Calculated properties

Crystal & Space group & System & Method & Bader charge on Mg for defect charge state q = +2 [e] \\
\hline
ordered In0.25Al0.75As & P-43m, #215 & interstitial Mg, alloy with an ordered atomic arrangement & r²SCAN & 1.64 \\